DFT results

ordered Ge0.625Si0.375 (space group #8) (-2% biaxial strain in the (010) plane) was studied in GFN1-xTB (tight binding), where its ΔE vs. the undeformed cell equals 8.495 meV per atom and its average in-plane stress (tensile positive) equals -2.884 GPa.